{"formula": "a free-standing (111) film of 5 cation layers cut from polar orthorhombic (Pca21) Hf0.5Zr0.5O2", "case": "polar axis c, Hf and Zr in alternate planes, at -3% biaxial strain, with 1 × (OH⁻ added on the positive face and H⁺ added on the negative face) per 43 Å² cell", "xc": "PBEsol on r2SCAN+rVV10 geometries", "remark": "not checked against measurements; sensitive to the arrangement of H", "vacuum level at the polarization's positive face minus that at its negative face [eV]": 0.06}
{"formula": "vacuum-separated HfO2 (101) slab containing 8 cation planes and constructed from the non-centrosymmetric orthorhombic structure (space group Pca2_1)", "case": "polar axis c, at +1.5% biaxial strain, with 1 × (OH⁻ added on the positive face and H⁺ added on the negative face) per 37 Å² cell", "xc": "r2SCAN on r2SCAN+rVV10 geometries", "remark": "not checked against measurements; sensitive to the arrangement of H", "vacuum level at the polarization's positive face minus that at its negative face [eV]": 1.64}
{"formula": "a free-standing (101) film of 4 cation layers cut from polar orthorhombic (Pca21) ZrO2", "case": "polar axis c, with 1 × (OH⁻ added on the positive face and H⁺ added on the negative face) per 37 Å² cell", "xc": "LDA on r2SCAN+rVV10 geometries", "remark": "not checked against measurements; sensitive to the arrangement of H", "vacuum level at the polarization's positive face minus that at its negative face [eV]": -0.22}
{"formula": "freestanding AlN thin film with (0001) orientation and 3 cation layers derived from the wurtzite structure (P63mc)", "case": "2×2 cell, with 3 × (OH⁻ added on the positive face and H⁺ added on the negative face) per 33 Å² cell", "xc": "r2SCAN on r2SCAN+rVV10 geometries", "remark": "not checked against measurements; sensitive to the arrangement of H", "vacuum level at the polarization's positive face minus that at its negative face [eV]": 0.85}